Calculated properties

Task: estimate the r2SCAN+rVV10 result for a C atom (bonded to O and 2 C, and to O of the surface) of intact adsorbed hexafluoroacetylacetone (enol) on clean β-Ga₂O₃(010) slab (surface coverage 0.73 nm⁻²) (remark: the surface is metastable, as it has a lower form; at best metastable, as a reacted form is lower; a bond of the surface opens).
Answer: bond length C-O 1.43 Å, shortest bond length C-C 1.51 Å, longest bond length C-C 1.55 Å, bond length C-O (to the surface) 1.38 Å and height above the adsorbate-free surface's top heavy atom 1.6 Å

Task: estimate the TASK on r2SCAN geometries result for BP:O (F-43m, [O] = 2.7×10²¹ cm⁻³, 6.25% of the P sublattice) (periodic doping, neutral charge state, lattice vectors held at pristine r2SCAN values, 3m symmetry at the dopant, SOC off) (remark: not checked against measurements; the valence band edge is ill-defined).
Answer: shift on doping of the lowest level into which the valence band edge splits (majority spin) -0.507 eV, spectral weight of the lowest level into which the valence band edge splits (majority spin) 13 %, shift on doping of the second-lowest level into which the valence band edge splits (majority spin) -0.298 eV, spectral weight of the second-lowest level into which the valence band edge splits (majority spin) 58 %, shift on doping of the third-lowest level into which the valence band edge splits (majority spin) 0.391 eV and spectral weight of the third-lowest level into which the valence band edge splits (majority spin) 15 %

Q: What does CCSD(T)//ωB97X-D3(BJ) give for the gas-phase dissociation GaMePh → GaMe + Ph (remark: not checked against measurements)?
A: The bond dissociation energy at 0 K is 1.89 eV.

Task: estimate the RPBE on r2SCAN+rVV10 geometries result for (001)-oriented polar orthorhombic Hf₀.₅Zr₀.₅O₂ (space group Pca2_1) between short-circuited tantalum-terminated TaN(111) electrodes (8 cation planes thick, ordered alloy, rock-salt TaN strained to fit the film, abrupt single-domain model, polarization counted from cubic fluorite, with 1 O added for each outermost cation at its top interface, polarized away from the top interface) (remark: not checked against measurements; an electrode reconstructed in the reference capacitor; includes any change in the interface's reconstruction).
Answer: energy change from the stoichiometric interface (relative to O2 at 0 K, uncorrected) -4.01 eV per O added

Q: What does PBEsol ΔSCF on r2SCAN+rVV10 geometries give for a surface Si atom (bonded to O and 2 Si, and to Cl of the adsorbate; 1.5 Å below the adsorbate-free surface's top heavy atom) beside reacted GeCl4 (split into Cl3Ge (on Si) and Cl (on Si)) on silicon (100) surface (2×1) whose dimers each carry one hydrogen atom and one OH group, with all the groups on the same side of the row (surface coverage 0.85 nm⁻²) (remark: its lab check passed, but had no case like this; the surface is metastable, as it has a lower form; includes a rearrangement of the slab; other products may be lower)?
A: The core-level Si 2p3/2 binding energy (from the vacuum level of the adsorbate-free surface, calibrated to one measured line) is 105.24 eV and the core-level Si 2p3/2 binding-energy shift (relative to the substrate's own line) is 1.53 eV.

Task: estimate the r2SCAN+rVV10 result for the etch step (*N)2(*NH)SiBr + HCl(g) → (*N)2(*NH)SiCl + HBr(g) (HCl replacing Br) on NH₂/NH-terminated β-Si₃N₄(0001) (6.0 NH₂/nm², 6.0 NH/nm²) (A_cell = 1.50 nm²).
Answer: length of the new Si-Cl bond in the product 2.10 Å

Q: What does RPBE//r2SCAN+rVV10 give for the ligand transfer F* + In(CH3)3 → CH3* + InF(CH3)2, which hands CH3 to a top Mg atom (originally bonded to 5 F) on MgF₂ (110) (1.58 nm² slab cell) (remark: not checked against measurements)?
A: The adsorption energy before reaction (negative if bound) is 0.31 eV.

Q: What does r2SCAN+rVV10 give for one Ne atom in amorphous MgSiO3 (at one cell's bottleneck, in a ring of 3 Mg, 3 Si and 6 O atoms, centred 1.6 Å from the nearest atom of the undisturbed glass, closest contact Ne to Mg 2.13 Å) (remark: a learned potential made the glass)?
A: The length of the hop over the barrier is 6.1 Å, the largest net move of an atom of the glass in the hop over the barrier is 0.3 Å, the barrier of that single hop from its shallower side (at coarser settings) is 1.12 eV and the barrier of that single hop from its deeper side (at coarser settings) is 2.00 eV.

Task: estimate the rev-vdW-DF2 result for the band of the Si-O stretch of O bonded to Ru and Si (mixed with the motion of the slab's own bonds; one mode per cell) at the reacting site after the step O-H* + Ru(EtCp)(dmpd) → O-Ru(dmpd)* + EtCpH (dmpd = 2,4-dimethylpentadienyl) on alpha-cristobalite SiO₂ (101) surface carrying 4.9 × 10¹⁴ single silanols/cm² (1.6 nm² per periodic cell) (remark: not checked against measurements; the product may have lower forms).
Answer: infrared intensity (per cell, field normal to the surface) 210 km/mol

Task: estimate the DFT (PBEsol) result for a Re adatom on Rh(111) (unreacted with the surface) (remark: the same calculation in r2SCAN+rVV10 missed its lab check).
Answer: binding energy against the free atom (positive if bound) 6.09 eV

Task: estimate the LAK on r2SCAN geometries result for an In atom (bonded to 5 O; 3.14 Å from the defect) at an O vacancy (charge +2; the missing O was bonded to 2 In and 1 Zn; nearest metals In at 2.4 Å, Zn at 2.6 Å, In at 2.8 Å, In at 3.0 Å and In at 3.1 Å) in amorphous In-Zn oxide (In:Zn = 2:1) (remark: such values missed their lab check, which had only other elements; a learned potential made the glass).
Answer: quadrupole coupling C_Q of ¹¹⁵In 255 MHz

Q: What does hybrid DFT (HSE06) give for the In_Zn defect in ordered ZnSe₀.₂₅S₀.₇₅ in P4̄3m, No. 215 (alloy with ordered site occupancies) (remark: this charge state isn't settled)?
A: The distance from the In atom to its nearest neighbour, S (charge +1) is 2.46 Å, the displacement of the In atom from the lattice site (charge +1) is 0.03 Å, the distance from the In atom to its nearest neighbour, S (charge -1) is 2.66 Å and the displacement of the In atom from the lattice site (charge -1) is 0.86 Å.